DFT results

GFN1-xTB (tight binding) gives GeSi₂N₄ (#6) (+0.5% strain applied along the [100] axis) (remark: doubtful) an effective mass of electrons of 1.29 m0.
r²SCAN+rVV10 gives SnSiO₄ (#186) an effective mass of electrons of 0.51 m0.
LDA predicts that Al₄Sb₃As (#215) has an effective mass of electrons of 0.17 m0.
r2SCAN predicts that YSc₄GaN₆ (#5) (at the lattice parameters of YSc₄InN₆) (remark: doubtful) has an effective mass of electrons of 0.34 m0.
PBEsol predicts that GeSi3O8 (P2/m) (-2.4% uniaxial strain along [100]) has an effective mass of electrons of 0.47 m0.
r2SCAN predicts that Cd₂Bi₂S₄IBr (#8) has an effective mass of electrons of 0.35 m0.
WC predicts that ZrSi₅C₆ (#157) has an effective mass of electrons of 0.56 m0.
vdW-DF-cx predicts that ZrSiC₂ (#186) has an effective mass of electrons of 0.46 m0.
PBEsol predicts that Ga₅Cl₉ (#167) (pressure: 6 GPa) has an effective mass of electrons of 0.46 m0.
PBEsol predicts that Cu₂PbGeS₄ (#82) (+1.2% biaxial strain parallel to (001)) (remark: doubtful) has an effective mass of electrons of 0.43 m0.
PBEsol predicts that Zn₆S₂Se₃Te (#8) (-2.4% strain applied along the [010] axis) has an effective mass of electrons of 0.11 m0.
vdW-DF gives ScPb₂TaO₆ (#38) (remark: doubtful) an effective mass of electrons of 0.44 m0.
PBE+D3(BJ) gives K2Te3 (Pnma) (+1.2% shear strain between [010] and [001]) an effective mass of electrons of 0.20 m0.
In experiments on SiO2 (amorphous), the electron mass is 0.5 m_e (film, tunnelling effective mass, thermally grown thin oxide, Fowler-Nordheim tunnelling). PBE gives orthorhombic tridymite (SiO₂) (#20) (-4.5% strain applied along the [010] axis) an effective mass of electrons of 0.55 m0.
mBJ predicts that KNaH₄N₂ (#6) (pressure: 1.5 GPa) has an effective mass of electrons of 0.59 m0.
PBEsol gives CuTaO3 (Cmcm) an effective mass of electrons of 1.57 m0.
PBEsol predicts that Ba₂SrZr₃O₉ (#65) has an effective mass of electrons of 0.48 m0.
PBEsol gives Hf₃TiO₈ (#65) an effective mass of electrons of 1.30 m0.
optB88-vdW predicts that Rb₅Cl₃Br₂ (#71) (+1% biaxial strain parallel to (001), zero out-of-plane strain) has an effective mass of electrons of 0.39 m0.
LDA predicts that InScZnO4 (R3m) (-2% uniaxial strain along [11-20]) has an effective mass of electrons of 0.27 m0.
LDA predicts that Pb₂ZrTiO₆ (#25) (-2.4% biaxial strain parallel to (010)) (remark: doubtful) has an effective mass of electrons of 0.84 m0.
GFN1-xTB (tight binding) predicts that a two-dimensional (2D) nanosheet of ZrPtS₂Se₂ (remark: doubtful) has an effective mass of electrons of 0.73 m0.
LDA gives Pb₂SbTaO₆ (#38) an effective mass of electrons of 0.55 m0.
GLLB-SC gives antiperovskite Ca₃NSb (at the lattice parameters of Ca₃NBi) an effective mass of electrons of 0.26 m0.